Formula  Space group  Case  Functional  Remark  Result
polar orthorhombic ZrO$_2$  -  Na at an interstitial site, each chemical potential set to the energy per atom of the pure element  r2SCAN with HSE06 band edges  a lower state may be missing; not checked against measurements  formation energy for E$_F$ in the middle of the band gap 1.78 eV; equilibrium charge state for a mid-gap Fermi level 1 e
pristine W(110)  -  reaction [C5H7O2]* + Mo(NtBu)2(NMe2)2 → NMe2* + [C5H7O2]Mo(NtBu)2(NMe2)* (Mo(NtBu)2(NMe2)2 = bis(tert-butylimido)bis(dimethylamido)molybdenum) at a full inhibitor layer of acetylacetone (enol) (bound by Hacac → C5H7O2* + ½ H2; 2.7 per nm²), less one molecule per cell,, 10 Pa gas pressure, 1.48 nm² cell  transition-state theory on rev-vdW-DF2//r2SCAN+rVV10  not checked against measurements; from a constrained structure, not a true saddle; with estimated vibrations  log10(k/s⁻¹) from the adsorbed state at 250 °C -5.8
rhombohedral AlLaO$_3$  R-3c, no. 167  interstitial Cu diffusion, path: the lowest for long-range travel, charge +2  HSE06 hybrid DFT  rough, as the host's stress is far from linear; the supercell may bias an open shell's anisotropy; depends on the cell's size; not checked against measurements  slope of migration energy vs. tensile biaxial strain in the (001) plane -254 meV/%; lowest (signed) strain coefficient of the migration energy among orientations, under uniaxial tension along [100] -370 meV/%; upper limit over orientations of the slope of hopping barrier versus tensile strain, uniaxial loading along [100] 101 meV/%
the reaction cyclo[C(CH2CH3)(SiI2)CHCHCHCH]* → (EtCp)* + SiI2* on Si-terminated IrSi(011) (axes b < a < c)  -  -  r2SCAN+rVV10//rev-vdW-DF2  the same calculation in rev-vdW-DF2 missed its lab check; a lower path, on which other bonds change too, may exist  E$_{TS}$ − E$_{IS}$, with the adsorbed reactant as initial state 1.15 eV
c-In$_2$O$_3$  -  Cu substituting for In, charge +1, spin 3/2, on the In site with 6 O at a mean 2.18 Å, about C1 symmetry, nucleus: O with 1 Cu at 2.01 Å and 3 In at 2.17 to 2.23 Å, 2.01 Å from the atom with the most spin, mean of 2 alike  r2SCAN on HSE06 geometries  the ground state is unsure  nuclear quadrupole coupling constant of ¹⁷O -3.46 MHz; net spin within the atom's Voronoi cell 0.181 electrons
4H-SiC  P63mc  Hg on Si's site, on the hexagonal site of Si, net spin 2 μB at charge 0 and 1 μB at charge -1  DD-r2SCAN + one-dimensional multiphonon theory with HSE06 coupling  from an extrapolated curve; other routes probably dominate; such values missed their lab check badly, and real capture can be far faster  direct nonradiative multiphonon hole capture cross section at T = 300 K, initial charge state -1 1.2e-18 cm²
amorphous Ga-Zn oxide (Ga:Zn = 1:1)  -  O atom (bonded to 2 Ga and 2 Zn; 2.71 Å from the defect) at interstitial H (charge -1; as H on metal; nearest metals Zn at 1.6 Å, Ga at 2.2 Å, Ga at 2.4 Å, Ga at 2.9 Å and Ga at 3.0 Å)  HSE06 on r2SCAN geometries  such values missed their lab check; a learned potential made the glass; usually not the lowest form at this charge  ¹⁷O quadrupolar coupling constant C_Q 2.76 MHz
reaction 2 RuAl(s) + Ru(tmm)(CO)3(g) → Al2O3(s) + 3 Ru(s) + 11/2 C(s) + 3/2 CH4(g)  -  tmm: trimethylenemethane  optB88-vdW//rev-vdW-DF2  this method missed its lab check, putting depositions too far uphill  ΔE$_{el}$ for the reaction -11.56 eV; reaction free energy at 200 °C with each gas at 1 bar -11.00 eV; reaction free energy at 300 °C with each gas at 1 bar -10.88 eV; reaction free energy at 400 °C with each gas at 1 bar -10.75 eV
zero-bias junction of FE HfO$_2$(001) (Pca2_1) with B-terminated TiB$_2$(0001) on both sides  -  8 cation layers thick, AlB$_2$-type TiB$_2$ strained to match the film, abrupt interfaces, single domain, polarization referenced to cubic fluorite  LDA on r2SCAN+rVV10 geometries  the same calculation in r2SCAN+rVV10 missed its lab check; includes any change in the interface's bonding  ΔΦ$_B$ for electrons (P away from electrode − P toward electrode) -0.45 eV
OH-covered a-SiO$_2$ with 4.1 OH nm⁻²  -  reaction O-H* + (O)2Zr(C5H5)(NMe2)* → (O)3Zr(C5H5)* + HNMe2 (later ligand exchange; following O-H* + ZrCp(NMe2)3 → O-Zr(C5H5)(NMe2)2* + HNMe2 and then O-H* + O-Zr(C5H5)(NMe2)2* → (O)2Zr(C5H5)(NMe2)* + HNMe2; the grafted Zr is bonded to two O of the surface), slab model with a 1.45 nm² lateral cell  r2SCAN+rVV10  may be largely strain; one patch of a glass that a learned potential made  Zr–O distance for the bond formed in the reaction, in the product 2.01 angstrom
non-crystalline In–Ga–Zn oxide with [In]:[Ga]:[Zn] = 2:3:1  -  H atom (neighbours Ga at 1.53 Å (which has 3 O), Ga at 2.10 Å (5 O); nearest O at 2.30 and 2.45 Å) at an O vacancy holding one H (charge -1; as H on metal; the missing O was bonded to 1 In, 2 Ga and 1 Zn; nearest metals Zn at 1.5 Å, Ga at 1.8 Å, Ga at 2.1 Å, Zn at 2.6 Å and In at 3.6 Å)  LAK on r2SCAN geometries  such values missed their lab check, which had only other elements; a learned potential made the glass; metals trap two of the electrons, and in HSE06 such forms are almost never as stable as charge +1  NQCC C_Q for ²H 0.093 MHz; quadrupole asymmetry parameter η 0.23
hydroxylated α-Al$_2$O$_3$(0001) surface (15.3 bridging OH nm⁻²)  -  reaction O-H* + O-Hf(NEtMe)3* → (O)2Hf(NEtMe)2* + HNEtMe (later ligand exchange; following O-H* + Hf(NEtMe)4 → O-Hf(NEtMe)3* + HNEtMe; the grafted Hf is bonded to one O and two OH of the surface), slab model with a 1.37 nm² lateral cell  HSE06-D3(BJ)//r2SCAN+rVV10  r2SCAN+rVV10 missed its lab check on barriers  activation energy E$_a$ 0.02 eV; reverse barrier height with respect to the products in their adsorbed state 0.26 eV; overall reaction barrier, maximum energy rise from any state to a subsequent state, including product desorption 0.95 eV
bare Mo(110)  -  reaction MoO2Cl2 → MoOCl2* + O* at a full inhibitor layer of acetic acid (bound by AcOH → C2H3O* + O* + ½ H2; 3.9 per nm²), 1.54 nm² cell  r2SCAN+rVV10  its electronic state is in doubt  transition-state Mo-O distance of the reacting pairs, shorter of the two 2.09 angstrom; longer of the two reacting Mo-O distances at the TS 3.12 angstrom
zirconium-doped wurtzite AlN (6.25% of the cation sites) with 2.08% compensating cation vacancies  -  single-domain (0001) epitaxial film, -3% biaxial strain, alloy modeled by one Al$_{44}$Zr$_3$N$_{48}$ SQS  DFT (PBEsol)  not checked against measurements  e33 piezoelectric coefficient 2.01 C/m2; e31 piezoelectric coefficient -0.92 C/m2; e15 piezoelectric coefficient -0.55 C/m2; e$_{31}$,f -1.66 C/m2
an O vacancy with added N near the interface of amorphous HfO2 on amorphous In3GaZn2O8  -  0.5 Å into the amorphous In3GaZn2O8 from interface 1  TASK  one site in one model; one charge is only metastable; the glass itself may hold the carrier; includes a wider rearrangement of the stack; the same calculation in HSE06 missed its lab check  (+4/+3) charge transition level above the a-In$_3$GaZn$_2$O$_8$ VBM -0.48 eV
Hf-substituted anatase TiO$_2$ (4 Hf on Ti sites per 8 formula units)  -  one SQS supercell relaxed to zero stress, P21 symmetry, parent anatase axes, a ≤ b  DFT (PBEsol)  the same calculation in PBEsol on the r2SCAN+rVV10 structure missed its lab check  clamped-ion permittivity ε$_∞$,a 5.35; ε$_∞$ along b 5.35; ε$_∞$ (E ∥ c) 4.96
pristine Ru(0001)  -  phenol adsorbed, 1.01 nm² of surface per supercell  r2SCAN+rVV10  -  non-dissociative adsorption energy (negative if bound) -2.93 eV
CF$_3$COOH on unpassivated TiN(100)  -  associative (non-dissociative) adsorption at 0.86 nm⁻²  r2SCAN+rVV10  this method missed its lab check; at best metastable, as a reacted form is lower in r2SCAN+rVV10  adsorption energy (negative if bound) -1.86 eV
gas-phase dissociative ionization e⁻ + GeMe2(tBu) → GeMe2⁺ + tBu + 2 e⁻  -  -  PBE0-D3(BJ)//ωB97X-D3(BJ)  not checked against measurements  thermochemical reaction threshold ΔE(0 K) 9.42 eV
w-GaN with 50% Sc on the cation sublattice, ordered as complete columns parallel to c  -  mechanically free, Ga$_{24}$Sc$_{24}$N$_{48}$ cell, homogeneous polarity inversion along the layered hexagonal pathway  DFT (PBEsol)  -  ferroelectric polarization P$_s$ along c, half of the total reversal 2P_s 103.4 μC/cm2
hydroxylated (0001) surface of hexagonal La$_2$O$_3$ with 10.0 OH groups per nm²  -  (dimethylamino)trimethylsilane adsorbed, 1.20 nm² of surface per supercell  transition-state theory on ωB97M-V//r2SCAN+rVV10  not checked against measurements; the slab has a lower form; the surface has many forms, and lower ones may exist  Arrhenius activation energy of molecular desorption at 250 °C 0.68 eV; log10 k$_{des}$ (k$_{des}$ in s⁻¹) for desorption of the intact molecule at 150 °C 9.9; log10 k$_{des}$ (k$_{des}$ in s⁻¹) for desorption of the intact molecule at 250 °C 11.5; log10 k$_{des}$ (k$_{des}$ in s⁻¹) for desorption of the intact molecule at 350 °C 12.5
the second transition state in the aqueous cleavage of the Sn-O bond of Sn(CH3)(OH)2-OSn(OH)2CH3 (a cluster model of a tin-oxo resist) by HO2⁻ (keeping its O-O bond)  -  3 further explicit waters, etchant at 1 mol/L, a path on which the metal first binds the new group; at this point: 2 H transfers  ωB97M-V/SMD//B3LYP-D4  -  Sn(central)–O(leaving) Wiberg index 0.62; charge of the central Sn in Knizia's intrinsic atomic orbital scheme 1.82 e; q$_{IAO}$(leaving O) -0.94 e
Sn-doped InAs (F-43m, 5.6×10²⁰ cm⁻³, 3.12% of In sites substituted)  -  ordered neutral dopants, r2SCAN+rVV10 lattice parameters of the pristine host, spin-orbit coupling neglected  LAK on r2SCAN geometries  not checked against measurements; the sampled k-points may miss some valleys  ε$_F$ − ε$_c$ for the undoped host with a jellium background at matched electron concentration 1.182 eV
cyclo[CH$_2$CH$_2$CH$_2$CH$_2$CH$_2$CH]_ads → cyclo[CH$_2$CH$_2$CH$_2$CH$_2$CHCH]_ads + H_ads at the iridium (211) surface  -  -  harmonic transition-state theory on RPBE//rev-vdW-DF2  -  log10 of the forward rate constant in s⁻¹ at 200 °C 8.8; log10 of the forward rate constant in s⁻¹ at 300 °C 9.6; log10 of the forward rate constant in s⁻¹ at 400 °C 10.1; log10 of the site-normalized backward rate constant in s⁻¹ at unit coverages, 300 °C 3.8
Ga/F co-doped Hf$_{0.5}$Zr$_{0.5}$O$_2$ (antipolar o-phase, Pbca, 6.25% Ga on cation sites, 3.12% F on anion sites)  -  zero pressure, one Hf$_{15}$Zr$_{15}$Ga$_2$O$_{62}$F$_2$ SQS  r2SCAN+rVV10  -  effective number of nearest neighbors of Ga 5.5; mean bond distance of Ga to its bonded neighbours 2.020 angstrom; effective number of nearest neighbors of Hf 6.8; mean bond distance of Hf to its bonded neighbours 2.135 angstrom; effective number of nearest neighbors of Zr 6.8; mean bond distance of Zr to its bonded neighbours 2.143 angstrom
amorphous TiO2 with 4.1 OH per nm²  -  reaction O-H* + TiCl4 → O-TiCl3* + HCl at a full inhibitor layer of aniline (bound by aniline + OH* → C6H6N* + H2O; 2.7 per nm²), less one molecule per cell,, 1.46 nm² cell, gas at 10 Pa  transition-state theory on r2SCAN+rVV10  not checked against measurements; one patch of a glass that a learned potential made; with estimated vibrations  Arrhenius activation energy of the reaction from the adsorbed state at 250 °C 0.97 eV; log₁₀ of the Arrhenius prefactor for the surface reaction starting from the adsorbed state, in s⁻¹, at 250 °C 13.1; log10(k/s⁻¹) from the adsorbed state at 250 °C 3.7; decadic logarithm of the reverse reaction rate constant, k in s⁻¹, at 250 °C 12.1; Arrhenius desorption energy E$_{des}$ of the gaseous product, T = 250 °C 0.29 eV; log₁₀ of the Arrhenius prefactor for desorption of the gaseous reaction product, in s⁻¹, at 250 °C 15.2
otherwise H-terminated Si(001)-(2×1) with rebonded SB steps  -  reaction SiH3CH3(g) → SiH2CH3* + H* (dissociative adsorption) at two neighbouring rebonded atoms at a step's foot (bare Si and bare Si), slab model with a 4.73 nm² lateral cell  r2SCAN+rVV10  this method missed its lab check on barriers; the saddle may be that of another motion  forward reaction barrier from the adsorbed state 0.08 eV; E$_{TS}$ − E(separated reactants) -0.23 eV; barrier for the reverse reaction 2.31 eV; ΔE‡_overall, largest rise from any state to a subsequent one 0.08 eV
a stack of monoclinic HfO2(010) between Pt(111) electrodes  -  -  DFT (PBEsol)  one small model of the interface  sheet density of Bader electrons gained by the electrode 0.63 per nm²
boron–copper neutral-atom pair in isolation  -  pair energy minus the sum of the isolated-atom energies, lowest state found  scalar-relativistic MP2  not checked against measurements  interaction energy at a separation of 1.4 Å -0.024 eV; interaction energy at a separation of 1.5 Å -1.335 eV; interaction energy at a separation of 1.6 Å -2.057 eV
gaseous GaCl2(NHtBu)  -  name: (tert-butylamido)dichlorogallium  binary-encounter-Bethe (BEB) theory on Hartree-Fock orbitals with an ωB97M-V threshold  not checked against measurements  maximum total electron-impact ionization cross section 20.8 Å²; energy of the electron-impact ionisation cross-section maximum 76 eV
non-crystalline In–Ga–Zn oxide with [In]:[Ga]:[Zn] = 1:3:2  -  96 O atoms, quenched, defect-free, sample ID 5  LAK on r2SCAN geometries  such values missed their lab check; a learned potential made the glass  mean absolute ¹⁷O NQCC (C_Q) over all O nuclei 3.88 MHz; average magnitude of C_Q(¹⁷O) for the 65 O atoms bonded to 3 metals 4.59 MHz; average magnitude of C_Q(¹⁷O) for the 30 O atoms bonded to 4 metals 2.32 MHz
reaction CoCl* + H* → Co* + HCl* on Co/Si-terminated CoSi$_2$(110)  -  -  harmonic transition-state theory on rev-vdW-DF2  this method missed its lab check on barriers  log10 k$_{fwd}$ (s⁻¹ per site, unit coverages) at 200 °C 5.7; log10 k$_{fwd}$ (s⁻¹ per site, unit coverages) at 300 °C 7.0; log10 k$_{fwd}$ (s⁻¹ per site, unit coverages) at 400 °C 7.9; log10 of the site-normalized backward rate constant in s⁻¹ at unit coverages, 300 °C 11.3